{"compound": "NiO6Sr2Ta", "space_group": "I4/m", "method": "r²SCAN", "ρ_calc [g/cm^3]": 7.07, "E_hull (compound itself excluded from the hull) [meV/atom]": 28, "cohesive energy [eV atom⁻¹]": 6.07}
{"compound": "KSr7Ir4Ta4O24", "space_group": "R3", "method": "r²SCAN", "ρ_calc [g/cm^3]": 8.34, "E_hull (compound itself excluded from the hull) [meV/atom]": 10, "cohesive energy [eV atom⁻¹]": 6.16, "density of states at the Fermi energy [per eV per atom]": 0.28}
{"compound": "FeIrP6", "space_group": "C2/m", "method": "r²SCAN", "ρ_calc [g/cm^3]": 5.82, "E_hull (compound itself excluded from the hull) [meV/atom]": 55, "cohesive energy [eV atom⁻¹]": 4.52, "density of states at the Fermi energy [per eV per atom]": 0.15}
{"compound": "Ag3Ge5P6", "space_group": "I-43m", "method": "r2SCAN+rVV10", "ρ_calc [g/cm^3]": 5.28, "cohesive energy [eV atom⁻¹]": 3.71}
{"compound": "AlCo4Ni5", "space_group": "Cmmm", "method": "r²SCAN", "ρ_calc [g/cm^3]": 8.56, "E_hull (compound itself excluded from the hull) [meV/atom]": 27, "cohesive energy [eV atom⁻¹]": 4.71, "density of states at the Fermi energy [per eV per atom]": 0.66}
{"compound": "Zr2CN", "space_group": "P4/nmm", "method": "r²SCAN", "ρ_calc [g/cm^3]": 6.88, "E_hull (compound itself excluded from the hull) [meV/atom]": 21, "cohesive energy [eV atom⁻¹]": 7.46, "density of states at the Fermi energy [per eV per atom]": 0.18}
{"compound": "O2SnZn2", "space_group": "P2/m", "method": "r2SCAN+rVV10", "ρ_calc [g/cm^3]": 6.21, "E_hull (compound itself excluded from the hull) [meV/atom]": 116, "cohesive energy [eV atom⁻¹]": 3.72, "density of states at the Fermi energy [per eV per atom]": 0.11}
{"compound": "MoO8V2", "space_group": "P21/m", "method": "r2SCAN+U", "ρ_calc [g/cm^3]": 3.70, "E_hull (compound itself excluded from the hull) [meV/atom]": 79, "density of states at the Fermi energy [per eV per atom]": 0.07}
{"compound": "Al3Co2O8Sc", "space_group": "R-3m", "method": "r2SCAN+U", "ρ_calc [g/cm^3]": 4.37, "E_hull (compound itself excluded from the hull) [meV/atom]": 40}
{"compound": "Ni4Al3Si", "space_group": "R3", "method": "r²SCAN", "ρ_calc [g/cm^3]": 6.08, "E_hull (compound itself excluded from the hull) [meV/atom]": -1, "density of states at the Fermi energy [per eV per atom]": 0.24}
{"compound": "CaGa2Rh3", "space_group": "P6/mmm", "method": "r²SCAN", "ρ_calc [g/cm^3]": 7.91, "E_hull (compound itself excluded from the hull) [meV/atom]": 3, "cohesive energy [eV atom⁻¹]": 4.71, "density of states at the Fermi energy [per eV per atom]": 0.50}
{"compound": "K11N36Zr24", "space_group": "P-31m", "method": "r²SCAN", "ρ_calc [g/cm^3]": 5.05, "E_hull (compound itself excluded from the hull) [meV/atom]": 11, "cohesive energy [eV atom⁻¹]": 6.03, "density of states at the Fermi energy [per eV per atom]": 0.23}